Computed values

Crystal, Symmetry, System, Method, Remark, Result
ZrNbP, No. 62, -, DFT-r2SCAN, -, formation enthalpy -1.20 eV atom⁻¹
SbTe2Se6, No. 12, (20-1) surface, r2SCAN+D4, -, E_vac − E_F 5.41 eV
BaZrN2, No. 129, -, the RPA on formation and cohesion (on r2SCAN's orbitals), from hcp Zr, E_f (RPA) -1.41 eV atom⁻¹
SrRuSi2, P21/m, -, r2SCAN+rVV10, -, G-modulus 60 GPa; Young modulus 152 GPa
W7Mo5, Cmmm, (111) surface, DFT-r2SCAN, -, E_vac − E_F 4.06 eV
SrAlSnH, No. 156, (11-20) surface, r2SCAN+rVV10, -, VBM depth below vacuum 4.07 eV
HgCdSe2, P-4m2, interstitial Au, "the study of a defect (r2SCAN+rVV10, against HSE06's band edges)", -, "E_form (mid-gap Fermi level, growth conditions favoring the defect) 0.31 eV; midgap interstitial formation energy E_form relative to the elemental phase 0.31 eV"
Sr2SeS, No. 166, -, DFT-HSE06, -, computed direct band gap 3.73 eV
NaLi2PS4, No. 121, -, DFT-r2SCAN, -, B_0 31 GPa
Ge3As2Te6, No. 166, -, r2SCAN+rVV10, -, G-modulus 30 GPa; Young modulus 72 GPa
La3Ni3Zn, Cmcm, "(010) surface, no spin", DFT-PBEsol, -, E_surf 1.02 J/m2
SrSnTeO6, No. 149, (10-11) surface, DFT-r2SCAN, may be polar, E_surf 1.06 J/m2
Rb2Te5, No. 12, -, r2SCAN+rVV10, -, formation enthalpy -0.64 eV atom⁻¹
Ba3SiO5, No. 140, -, "the study of doping limits (r2SCAN, against HSE06's band edges)", -, E_CBM − E_pin for n-type doping 0.72 eV; p-type pinning level E_pin − E_VBM 0.56 eV
Y2Ni2Bi, No. 65, "(010) surface, sites: 1", the study of adsorption in the RPA (on RPBE's orbitals and r2SCAN's structures), -, RPA adsorption energy of Cl -1.96 eV; E_ads^RPA(OH) -1.48 eV; E_ads(Cl) − E_ads(OH) (RPA) -0.48 eV
Li4Sn2Si3O12, No. 167, -, DFT-r2SCAN, -, computed direct band gap 4.22 eV
Zr3Te, No. 82, -, r2SCAN+rVV10, -, total magnetic moment per atom 0.00 μB/atom
Er3Au4Al4, No. 71, -, DFT-r2SCAN, -, G-modulus 49 GPa; Young modulus 129 GPa
Y2NiAlGe5, No. 38, "(110) surface, non-spin-polarized", DFT-r2SCAN, -, E_vac − E_F 3.92 eV
NaSr2AlP3, No. 12, -, r2SCAN+rVV10, -, total magnetic moment per atom 0.00 μB/atom
Rb2MgWO2(AsO4)2, P1, -, DFT-r2SCAN, -, crystallographic density D_x 4.57 g/cc; formation energy ΔE_cp relative to the most competing phases -10 meV/atom; cohesive energy of the solid 4.89 eV atom⁻¹
NdPt3B, No. 99, -, DFT-r2SCAN, -, formation enthalpy -0.96 eV atom⁻¹
Ac2SnTe, P4/mmm, -, DFT-r2SCAN, -, G-modulus 25.4 GPa; Young modulus 64.9 GPa
Ti3Zn, No. 194, -, DFT-r2SCAN, -, B_0 104 GPa